{"formula": "HfZrTiS6", "sg": "Cm", "xc": "HSE06+D3(BJ)", "incompressibility [GPa]": 47}
{"formula": "Sc₄CuAg₃", "sg": "Im-3m", "xc": "PET-OMAD-S (machine-learned potential)", "incompressibility [GPa]": 87}
{"formula": "ordered WTiSi₁.₅Ge₀.₅", "sg": "Pm", "xc": "DFT (PBEsol)", "incompressibility [GPa]": 179}
{"formula": "Hf₂N₂S", "sg": "P-3m1", "xc": "r2SCAN meta-GGA", "incompressibility [GPa]": 182}
{"formula": "RuAl7", "sg": "P4/mmm", "xc": "r2SCAN meta-GGA", "incompressibility [GPa]": 120}
{"formula": "AlGeSe", "sg": "R-3m", "xc": "rev-vdW-DF2", "incompressibility [GPa]": 35}
{"formula": "GaAl4As5", "sg": "Cm", "xc": "GFN1-xTB (tight binding)", "incompressibility [GPa]": 65}
{"formula": "ordered Mg₀.₅Cd₀.₂₅Zn₀.₂₅Te", "sg": "Cm", "xc": "DFT (PBEsol)", "incompressibility [GPa]": 40}
{"formula": "CaMgS₂", "sg": "P4/mmm", "xc": "DFT (PBEsol)", "incompressibility [GPa]": 68}
{"formula": "CdGa₂S₃Se", "sg": "P1", "xc": "HSE06 hybrid DFT", "incompressibility [GPa]": 40}
{"formula": "Cs₂Na₂OAt₂", "sg": "I4/mmm", "xc": "DFT (PBEsol)", "incompressibility [GPa]": 13}
{"formula": "Cu₃Ag", "sg": "P-6m2", "xc": "HSE06 hybrid DFT", "incompressibility [GPa]": 110}
{"formula": "SrGa₂Al₄", "sg": "Cmmm", "xc": "DFT (PBEsol)", "incompressibility [GPa]": 60}
{"formula": "Pt₃S₂Se₄", "sg": "P-3m1", "xc": "HSE06+D3(BJ)", "remark": "doubtful: it relaxed to a cell whose proportions differ from the given one's by over 8%", "incompressibility [GPa]": 70}
{"formula": "CrTaAs2", "sg": "P-3m1", "xc": "DFT (PBEsol)", "incompressibility [GPa]": 137}
{"formula": "Ti₂Ru₃RhAl₂", "sg": "P4/mmm", "xc": "DFT (PBEsol)", "incompressibility [GPa]": 225}
{"formula": "In3Al3PSb5", "sg": "P3m1", "xc": "DFT (PBEsol)", "incompressibility [GPa]": 51}
{"formula": "Hf₃ZrN", "sg": "Pm-3m", "xc": "DFT (PBEsol)", "incompressibility [GPa]": 154}
{"formula": "CaPdZn", "sg": "Imma", "xc": "PET-OMat-S (machine-learned potential)", "incompressibility [GPa]": 69}
{"formula": "TaWNi", "sg": "Ima2", "xc": "HISS", "incompressibility [GPa]": 290}
{"formula": "NbCo₂B₄", "sg": "Immm", "xc": "PET-OMat-S (machine-learned potential)", "incompressibility [GPa]": 285}
{"formula": "Rb2CuAuC4", "sg": "Pmmm", "xc": "DFT (PBEsol)", "incompressibility [GPa]": 32}
{"formula": "Tl₂Ga₂AlAs₅", "sg": "I-4m2", "xc": "PET-OMAD-S (machine-learned potential)", "incompressibility [GPa]": 56}
{"formula": "Ni₅GeSn", "sg": "P4/mmm", "xc": "DFT (PBEsol)", "incompressibility [GPa]": 171}